crystal & case & theory & remark & 0 K thermochemical threshold energy [eV] \\
\hline
the gas-phase ion-pair formation e⁻ + dmae → (CH3)2NCH2CHO⁺ + H⁻ + e⁻ & parent molecule: 2-dimethylaminoethoxyl radical & r2SCAN-D4//ωB97X-D3(BJ) & not checked against measurements & 7.96 \\